compound  symmetry  case  method  remark  E_vac − E_VBM [eV]
WSTe  -  neutral Te vacancy (V_Te) in a sheet, 48-site supercell  LDA  doubtful  5.99
Cs2Al2P2S  C2/m  (010) surface, 5.9 Å film  GGA-PBEsol  -  3.85
MgSc2MnO6  R-3  (11-20) surface, 5.3 Å film  HSE  -  7.14
Pb3SSeTe (100) surface  No. 12  6.5 Å slab  HSE  -  4.55
Cs2CaClI3 (010) surface  No. 71  6.0 Å slab  r²SCAN  -  6.03
CdHg4Te5  I-4m2  (100) surface, 9.2 Å film  r²SCAN  -  5.19
Hg2SeTe (110) surface  No. 31  12.0 Å slab  r²SCAN  -  5.59
Ba2Ti3Se8 (110) surface  No. 12  6.6 Å slab  sX-LDA  -  5.13
KHfO3 (110) surface  No. 15  7.7 Å slab  LAK  -  4.42
Rb2PdO2 (010) surface  No. 71  12.3 Å slab  GGA-PBEsol  -  2.39
zinc tetracyanidoborate  No. 164  free-standing 2D crystal, 2-layer stack  r²SCAN+D4  -  10.12
Sc2Sb2Se3Te3  -  free-standing 2D crystal  GGA-PBEsol  doubtful  4.84